Calculated properties

r2SCAN+U run on KTlMnF6 (potassium thallium manganese fluoride) (P-31c) finished: E_f = -2.57 eV per atom